First-principles data

Task: estimate the DFT-r2SCAN result for IrSbP in P21212.
Answer: formation energy per atom -0.58 eV/atom